## amorphous In-Ga-O with In:Ga = 3:1, O atom (bonded to 4 In; 2.77 Å from the defect) at interstitial H (charge -1; as a hydroxyl; nearest metals In at 2.5 Å, In at 2.5 Å, In at 2.8 Å, In at 3.0 Å and In at 3.1 Å)
DFT-r2SCAN results
remark: such values missed their lab check; a learned potential made the glass; it may ionize in a larger cell; metals trap two of the electrons, and in HSE06 such forms are almost never as stable as charge +1; includes a lasting rearrangement of the glass
¹⁷O quadrupolar coupling constant C_Q: -2.29 MHz
η (EFG): 0.82

## amorphous multicomponent oxide with In, Ga and Zn cations in a mole ratio of 1:3:2, O atom (bonded to 2 Ga and 1 Zn; 3.16 Å from the defect) at interstitial H (charge +1; as a hydroxyl; nearest metals Zn at 2.4 Å, In at 2.5 Å, In at 2.8 Å, Ga at 2.9 Å and Zn at 2.9 Å)
HSE06 on r2SCAN geometries results
remark: such values missed their lab check; a learned potential made the glass
¹⁷O quadrupolar coupling constant C_Q: 4.60 MHz

## low-density a-InGaZnO4 model with ρ = 5.24 g·cm⁻³, O atom (bonded to 2 In and 1 Zn; 3.51 Å from the defect) at an O vacancy holding one H (charge +1; as H on metal; the missing O was bonded to 1 In, 1 Ga and 1 Zn; nearest metals Ga at 1.5 Å, Zn at 2.4 Å, In at 3.3 Å, Zn at 3.4 Å and Zn at 3.4 Å)
HSE06 on r2SCAN geometries results
remark: such values missed their lab check; a learned potential made the glass
¹⁷O quadrupolar coupling constant C_Q: 3.95 MHz

## amorphous In-Zn-O with In:Zn = 1:1, O atom (bonded to 3 In; 3.55 Å from the defect) at an O vacancy holding two H (charge +2; as one H on metal and a hydroxyl; the missing O was bonded to 4 In; nearest metals In at 2.0 Å, In at 2.1 Å, In at 2.4 Å, In at 2.6 Å and In at 3.5 Å)
LAK on r2SCAN geometries results
remark: such values missed their lab check; a learned potential made the glass
¹⁷O quadrupolar coupling constant C_Q: 4.66 MHz

## amorphous multicomponent oxide with In, Ga and Zn cations in a mole ratio of 1:2:1, O atom (bonded to 2 Ga and 1 Zn at 1.84 to 1.98 Å), defect-free quenched configuration #3
r2SCAN with semicore states results
remark: such values missed their lab check; a learned potential made the glass
¹⁷O quadrupolar coupling constant C_Q: 5.05 MHz

## amorphous Ga2O3, O atom (bonded to 3 Ga at 1.82 to 1.86 Å), defect-free, quenched sample 3
DFT-r2SCAN results
remark: such values missed their lab check; a learned potential made the glass
¹⁷O quadrupolar coupling constant C_Q: 4.90 MHz
η (EFG): 0.58

## amorphous multicomponent oxide with In, Ga and Zn cations in a mole ratio of 5:1:3, O atom (bonded to 2 In and 2 Zn; 3.25 Å from the defect) at an O vacancy (charge 0; the missing O was bonded to 3 In and 1 Zn; nearest metals Zn at 1.6 Å, In at 2.0 Å, In at 2.2 Å, In at 2.4 Å and In at 3.6 Å)
LAK on r2SCAN geometries results
remark: such values missed their lab check; a learned potential made the glass; it may ionize in a larger cell
¹⁷O quadrupolar coupling constant C_Q: 2.55 MHz

## amorphous multicomponent oxide with In, Ga and Zn cations in a mole ratio of 2:1:1, O atom (bonded to 1 In, 1 Ga and 1 Zn; 3.67 Å from the defect) at an O vacancy holding one H (charge +1; as H on metal; the missing O was bonded to 1 In, 1 Ga and 1 Zn; nearest metals Ga at 1.7 Å, Zn at 2.1 Å, In at 2.1 Å, In at 3.6 Å and In at 3.8 Å)
HSE06 on r2SCAN geometries results
remark: such values missed their lab check; a learned potential made the glass
¹⁷O quadrupolar coupling constant C_Q: 4.24 MHz

## amorphous multicomponent oxide with In, Ga and Zn cations in a mole ratio of 1:1:4, O atom (bonded to 2 In and 1 Zn; 3.90 Å from the defect) at an O vacancy holding two H (charge +2; as one H on metal and a hydroxyl; the missing O was bonded to 1 In and 3 Zn; nearest metals Zn at 1.9 Å, Zn at 2.0 Å, Zn at 2.4 Å, In at 2.6 Å and Ga at 3.1 Å)
LAK on r2SCAN geometries results
remark: such values missed their lab check; a learned potential made the glass
¹⁷O quadrupolar coupling constant C_Q: 4.35 MHz

## amorphous multicomponent oxide with In, Ga and Zn cations in a mole ratio of 4:2:3, O atom (bonded to 2 In and 1 Ga; 3.17 Å from the defect) at an O vacancy (charge +2; the missing O was bonded to 1 In, 1 Ga and 1 Zn; nearest metals Zn at 2.2 Å, In at 2.2 Å, Ga at 2.3 Å, Zn at 3.3 Å and In at 3.4 Å)
HSE06 on r2SCAN geometries results
remark: such values missed their lab check; a learned potential made the glass
¹⁷O quadrupolar coupling constant C_Q: 5.59 MHz

## amorphous In-Ga-Zn oxide (In:Ga:Zn = 3:1:2), O atom (bonded to 1 In and 2 Zn; to 2 In and 2 Zn without the defect; 1.99 Å from the defect) at interstitial H (charge -1; as a hydroxyl; nearest metals Zn at 2.3 Å, Zn at 2.5 Å, In at 2.8 Å, In at 2.8 Å and Zn at 2.9 Å)
DFT-r2SCAN results
remark: such values missed their lab check; a learned potential made the glass; it may ionize in a larger cell; metals trap two of the electrons, and in HSE06 such forms are almost never as stable as charge +1
¹⁷O quadrupolar coupling constant C_Q: 2.76 MHz
η (EFG): 0.85

## amorphous Ga-Zn-O with Ga:Zn = 5:1, O atom (bonded to 2 Ga and 1 Zn at 1.85 to 2.01 Å), defect-free quenched configuration #2
LAK on r2SCAN geometries results
remark: such values missed their lab check; a learned potential made the glass
¹⁷O quadrupolar coupling constant C_Q: 5.08 MHz

## amorphous multicomponent oxide with In, Ga and Zn cations in a mole ratio of 2:2:1, O atom (bonded to 2 In and 1 Ga; 2.75 Å from the defect) at interstitial H (charge -1; as a hydroxyl; nearest metals Ga at 2.4 Å, In at 2.6 Å, In at 2.7 Å, In at 3.2 Å and In at 3.2 Å)
DFT-r2SCAN results
remark: such values missed their lab check; a learned potential made the glass; metals trap two of the electrons, and in HSE06 such forms are almost never as stable as charge +1; includes a lasting rearrangement of the glass
¹⁷O quadrupolar coupling constant C_Q: 4.24 MHz
η (EFG): 0.30

## amorphous In-Ga-O with In:Ga = 1:5, O atom (bonded to 1 In and 2 Ga; 3.76 Å from the defect) at an O vacancy holding two H (charge +2; as one H on metal and a hydroxyl; the missing O was bonded to 3 Ga; nearest metals Ga at 2.0 Å, Ga at 2.2 Å, Ga at 2.6 Å, Ga at 3.2 Å and Ga at 3.4 Å)
HSE06 on r2SCAN geometries results
remark: such values missed their lab check; a learned potential made the glass
¹⁷O quadrupolar coupling constant C_Q: 6.64 MHz

## amorphous In-Zn oxide (In:Zn = 1:5), O atom (bonded to 3 Zn; 2.81 Å from the defect) at an O vacancy (charge +2; the missing O was bonded to 4 Zn; nearest metals Zn at 2.1 Å, Zn at 2.5 Å, Zn at 2.6 Å, Zn at 2.7 Å and Zn at 3.7 Å)
HSE06 on r2SCAN geometries results
remark: such values missed their lab check; a learned potential made the glass; includes a lasting rearrangement of the glass
¹⁷O quadrupolar coupling constant C_Q: 2.60 MHz

## amorphous multicomponent oxide with In, Ga and Zn cations in a mole ratio of 4:1:1, O atom (bonded to 2 Ga and 1 Zn; to 1 In, 2 Ga and 1 Zn without the defect; 3.73 Å from the defect) at an O vacancy (charge 0; the missing O was bonded to 2 In and 1 Ga; nearest metals In at 1.6 Å, In at 1.8 Å, Ga at 2.8 Å, In at 3.2 Å and In at 3.9 Å)
DFT-r2SCAN results
remark: such values missed their lab check; a learned potential made the glass; includes a lasting rearrangement of the glass
¹⁷O quadrupolar coupling constant C_Q: 4.68 MHz
η (EFG): 0.45

## amorphous multicomponent oxide with In, Ga and Zn cations in a mole ratio of 5:1:6, O atom (bonded to 3 In and 1 Zn; 3.82 Å from the defect) at interstitial H (charge -1; as H on metal; nearest metals In at 1.8 Å, Zn at 2.2 Å, Zn at 2.5 Å, Zn at 3.2 Å and In at 3.3 Å)
HSE06 on r2SCAN geometries results
remark: such values missed their lab check; a learned potential made the glass; usually not the lowest form at this charge
¹⁷O quadrupolar coupling constant C_Q: -1.92 MHz

## amorphous In-Zn-O with In:Zn = 1:2, O atom (bonded to 1 In and 2 Zn; 2.62 Å from the defect) at interstitial H (charge -1; as H on metal; nearest metals Zn at 1.6 Å, In at 1.9 Å, Zn at 2.7 Å, Zn at 2.8 Å and Zn at 2.8 Å)
LAK on r2SCAN geometries results
remark: such values missed their lab check; a learned potential made the glass; the structure isn't a minimum in HSE06; usually not the lowest form at this charge; the sign means little, as η is near 1
¹⁷O quadrupolar coupling constant C_Q: 3.76 MHz

## amorphous multicomponent oxide with In, Ga and Zn cations in a mole ratio of 2:3:1, O atom (bonded to 2 Ga and 1 Zn; 3.15 Å from the defect) at an O vacancy (charge +2; the missing O was bonded to 1 In and 2 Ga; nearest metals In at 2.2 Å, Ga at 2.2 Å, Ga at 2.3 Å, In at 3.4 Å and Zn at 3.4 Å)
DFT-r2SCAN results
remark: such values missed their lab check; a learned potential made the glass
¹⁷O quadrupolar coupling constant C_Q: 5.77 MHz
η (EFG): 0.47

## amorphous In-Zn oxide (In:Zn = 1:3), O atom (bonded to 4 Zn; 3.00 Å from the defect) at interstitial H (charge -1; as H on metal; nearest metals Zn at 1.7 Å, Zn at 1.7 Å, Zn at 2.6 Å, In at 3.0 Å and Zn at 3.1 Å)
DFT-r2SCAN results
remark: such values missed their lab check; a learned potential made the glass; usually not the lowest form at this charge; includes a lasting rearrangement of the glass
¹⁷O quadrupolar coupling constant C_Q: 2.35 MHz
η (EFG): 0.66

## amorphous multicomponent oxide with In, Ga and Zn cations in a mole ratio of 1:1:2, O atom (bonded to 1 Ga and 2 Zn; 2.64 Å from the defect) at an O vacancy holding one H (charge -1; as H on metal; the missing O was bonded to 2 In and 2 Zn; nearest metals In at 1.7 Å, Zn at 1.9 Å, Zn at 2.0 Å, Zn at 2.6 Å and Zn at 3.3 Å)
HSE06 on r2SCAN geometries results
remark: such values missed their lab check; a learned potential made the glass; it may ionize in a larger cell; metals trap two of the electrons, and in HSE06 such forms are almost never as stable as charge +1; includes a lasting rearrangement of the glass
¹⁷O quadrupolar coupling constant C_Q: -4.58 MHz

## In2O3 (amorphous), O atom (bonded to 3 In; 3.77 Å from the defect) at interstitial H (charge -1; as H on metal; nearest metals In at 1.8 Å, In at 2.3 Å, In at 2.5 Å, In at 2.5 Å and In at 3.2 Å)
LAK on r2SCAN geometries results
remark: such values missed their lab check; a learned potential made the glass; usually not the lowest form at this charge
¹⁷O quadrupolar coupling constant C_Q: 4.95 MHz

## amorphous multicomponent oxide with In, Ga and Zn cations in a mole ratio of 1:3:6, O atom (bonded to 1 In, 1 Ga and 1 Zn at 1.82 to 2.17 Å), defect-free quenched configuration #1
LAK on r2SCAN geometries results
remark: such values missed their lab check; a learned potential made the glass
¹⁷O quadrupolar coupling constant C_Q: 4.46 MHz

## amorphous multicomponent oxide with In, Ga and Zn cations in a mole ratio of 2:1:2, O atom (bonded to 1 In, 1 Ga and 1 Zn; 3.48 Å from the defect) at interstitial H (charge -1; as H on metal; nearest metals Zn at 1.6 Å, Ga at 1.8 Å, In at 3.0 Å, Zn at 3.5 Å and In at 3.5 Å)
HSE06 on r2SCAN geometries results
remark: such values missed their lab check; a learned potential made the glass; usually not the lowest form at this charge; includes a lasting rearrangement of the glass
¹⁷O quadrupolar coupling constant C_Q: 2.89 MHz